Computed values

1. rock-salt zirconium nitride(001) slab (space group #225), d_slab = 20.5 Å: DFT-LDA (remark: doubtful: it includes the strain energy of another functional's geometry) surface energy 1.83 J/m2
2. rhombohedral YLiS₂ (space group #166), neutral Cu interstitial, 28-atom supercell, referenced to the pure elements: DFT (PBEsol) defect formation energy 1.29 eV
3. Li2MnO2F (space group Cc): DFT (PBEsol) volume 8.7 Å³/atom
4. cubic ordered BeTe₀.₂₅Se₀.₇₅ (space group #215), neutral Be interstitial, 32-atom supercell, referenced to the pure elements: r2SCAN meta-GGA defect formation energy 4.04 eV
5. breithauptite (nickel antimonide), (101̄0) slab, d_slab = 10.2 Å: DFT (PBEsol) density of states within about 0.2 eV of the Fermi level 0.638 states/eV per atom
6. tetragonal Sr₂Cs₅Sb₃(100) slab (space group #139), d_slab = 11.7 Å: DFT (PBEsol) calculated smallest direct gap 0.368 eV
7. Zr2AlC MAX phase (space group P63/mmc), neutral Zr-on-Al antisite, 32-atom cell: LAK density of states within about 0.4 eV of the Fermi level 0.409 states/eV per atom
8. graphite (carbon) (space group #194), neutral lattice vacancy (site 2 of 2), 48-atom supercell, referenced to the pure elements: r2SCAN+rVV10 (remark: doubtful) defect formation energy 8.28 eV